* ordered Na0.5K0.5TlBr2 (#65): HSE06 (remark: doubtful: it includes the strain energy of another functional's geometry) excess enthalpy over a mechanical mixture of Cmmm NaTl3Br4 and Cmmm NaK3Br4 0.437 meV/atom